DFT results

At the WC level, Cs2SnI6 double perovskite ([111] axis strained uniaxially by -2%) shows an E(ε) − E(0) of 1.519 meV/atom and a uniaxial stress (+ tensile, − compressive) of -0.613 GPa.